Calculated properties

LAK predicts that NaLaTi$_2$O$_6$ (P4/mmm) (remark: doubtful: it includes the strain energy of another functional's geometry) has an E$_{form}$ of -3.41 eV per atom.
PET-OMat-S (machine-learned potential) predicts that LiAuCl$_2$ (P3m1) has an E$_{form}$ of -0.98 eV per atom.